DFT results

triclinic Sc7BiTe2Se2 (No. 1) (pair in the middle configuration) was studied in HSE06 (remark: doubtful: it includes the strain energy of another functional's geometry), where its pair interaction energy (negative = attractive) equals -1.850 eV.

Within r²SCAN, triclinic Pd13Pt2Au18 (No. 1) (pair in the middle configuration) (remark: doubtful: it includes the strain energy of another functional's geometry) is found to have a pair interaction energy (negative = attractive) of 0.183 eV.

orthorhombic Pd8Te7Cl (No. 25) (pair in the middle configuration) was studied in LDA (remark: doubtful: it includes the strain energy of another functional's geometry), where its pair interaction energy (negative = attractive) equals 0.158 eV.

Within r2SCANh, Bi6S11I (C2/m) (close pair) (remark: doubtful: it includes the strain energy of another functional's geometry) is found to have a pair interaction energy (negative = attractive) of -1.889 eV.

monoclinic Zr6V5BiC2 (No. 8) (dopants close together) was studied in PET-OMAD-S (machine-learned potential) (remark: doubtful: the cells may differ in a second way, such as a distortion that only some of them made, so their differences needn't come from the stated change), where its pair interaction energy (negative = attractive) equals 0.135 eV.

triclinic SrMo6PS7 (No. 1) (pair in the middle configuration) was studied in LDA (remark: doubtful: it includes the strain energy of another functional's geometry), where its pair interaction energy (negative = attractive) equals -0.942 eV.

Within r2SCAN+SOC, tetragonal TaTi9Rh6 (No. 123) (pair in the middle configuration) (remark: doubtful: it includes the strain energy of another functional's geometry) is found to have a pair interaction energy (negative = attractive) of 0.044 eV.

Within r²SCAN, VAu7Cu8 (Fmmm) (close pair) (remark: doubtful) is found to have a pair interaction energy (negative = attractive) of 0.595 eV.

Hf8AgAu7In8 (P-4m2) (far pair) was studied in PET-OMAD-S (machine-learned potential), where its pair interaction energy (negative = attractive) equals -0.005 eV.

Within r²SCAN, monoclinic Ga2Al4P5Se (No. 8) (dopants close together) is found to have a pair interaction energy (negative = attractive) of 0.146 eV.

Within LDA, B24AuSi7 (P1) (far pair) (remark: doubtful: it includes the strain energy of another functional's geometry) is found to have a pair interaction energy (negative = attractive) of -0.693 eV.

triclinic NbGa5Se9 (No. 1) (dopants close together) was studied in AM05 (remark: doubtful: it includes the strain energy of another functional's geometry), where its pair interaction energy (negative = attractive) equals -1.510 eV.

Within HSE06, monoclinic Pt9Ge5As (No. 11) (pair in the middle configuration) (remark: doubtful: it includes the strain energy of another functional's geometry) is found to have a pair interaction energy (negative = attractive) of 0.005 eV.

monoclinic Sr5LuO12 (No. 8) (dopants close together) was studied in HISS (remark: doubtful: it includes the strain energy of another functional's geometry), where its pair interaction energy (negative = attractive) equals -0.607 eV.

Within SevenNet-l3i5 (machine-learned potential), triclinic Ga4B4P5TeSb2 (No. 1) (well-separated dopants) (remark: doubtful: it relaxed to a cell whose proportions differ from the given one's by over 8%) is found to have a pair interaction energy (negative = attractive) of -0.002 eV.

Within HSE06, monoclinic Ca6Mg3Cu10Au2Ga9 (No. 5) (pair in the middle configuration) (remark: doubtful: it includes the strain energy of another functional's geometry) is found to have a pair interaction energy (negative = attractive) of -0.003 eV.